Calculated properties

At the r2SCAN meta-GGA level, the (10-11) surface of Co5Ni (P-62m) (ending in half a plane of Co over Co, Co and Ni) shows an atom-projected moment m of the Co atoms closest to the surface of 2.10 μB and an atom-projected moment m of the Ni atoms closest to the surface of 0.81 μB.
At the r²SCAN+U level, the (010) surface of SrMg2NiF8 (Cmmm) (ending in F over F and SrMg2NiF4) shows an atom-projected moment m of the Ni atoms closest to the surface of 1.72 μB.
At the r²SCAN+U level, a (10-4)-oriented surface of V(CO3)2 (vanadium(IV) carbonate) (P2_1/c) (O termination above O and O) shows an atom-projected moment m of the V atoms closest to the surface of 0.01 μB.
According to r2SCAN meta-GGA, the (101) surface of TiV2N (P4/nmm) (ending in TiV over N) has an atom-projected moment m of the V atoms closest to the surface of 1.61 μB.
According to r2SCAN meta-GGA, a double perovskite Ba2IrLuO6(110) slab (2 O termination above Ba2LuIrO2) has an atom-projected moment m of the Ir atoms closest to the surface of 0.89 μB.
According to r²SCAN+U+rVV10, a (01-13)-oriented surface of Ni(OH)2 (nickel dihydroxide) (P-3m1) (0.5 H (out of NiH2) termination above half a plane of O, Ni0.5H0.5 (out of NiH2), half a plane of O, half a plane of O, Ni0.5H1.5 (out of NiH2), half a plane of O, O, NiH1.5 (out of NiH2) and O) has an atom-projected moment m of the Ni atoms closest to the surface of 1.68 μB.
At the r2SCAN meta-GGA level, a Mn3Sc2W(001) slab (C2/m) (half a plane of Mn termination above Sc) shows an atom-projected moment m of the Mn atoms closest to the surface of 3.92 μB and an atom-projected moment m of the W atoms closest to the surface of 0.35 μB.
At the r2SCAN meta-GGA level, a RhV(010) slab (Cmmm) (Rh termination above 2 V) shows an atom-projected moment m of the V atoms closest to the surface of 1.17 μB.
According to r2SCAN meta-GGA, a CrOS6Y4(010) slab (Pmn2_1) (2 S termination above Y and YO) has an atom-projected moment m of the Cr atoms closest to the surface of 3.20 μB.
At the r²SCAN+U level, a F5K2Ti(010) slab (Pnma) (half a plane of K2F termination above F) shows an atom-projected moment m of the Ti atoms closest to the surface of 0.70 μB.
At the r2SCAN meta-GGA level, an AlCMn3(110) slab (Pm-3m) (half a plane of Mn termination above MnAlC) shows an atom-projected moment m of the Mn atoms closest to the surface of 3.53 μB.
According to r2SCAN meta-GGA, a C14 Fe2W(10-10) slab (half a plane of Fe termination above 2 Fe and W2Fe) has an atom-projected moment m of the Fe atoms closest to the surface of 3.04 μB.
According to r2SCAN meta-GGA, a GdNaO2(100) slab (I4_1/amd) (GdNaO2 termination above GdNaO2) has an atom-projected moment m of the Gd atoms closest to the surface of 6.82 μB.
At the r2SCAN meta-GGA level, a BaIr2O6(0001) slab (P-31m) (half a plane of Ba termination above 3 O) shows an atom-projected moment m of the Ir atoms closest to the surface of 0.32 μB.
At the r2SCAN meta-GGA level, a cubic strontium molybdenum trioxide(210) slab (half a plane of SrO termination above MoO2) shows an atom-projected moment m of the Mo atoms closest to the surface of 0.38 μB.
At the r2SCAN meta-GGA level, a NiPd3(102) slab (P4/mmm) (Pd termination above NiPd) shows an atom-projected moment m of the Pd atoms closest to the surface of 0.28 μB and an atom-projected moment m of the Ni atoms closest to the surface of 1.21 μB.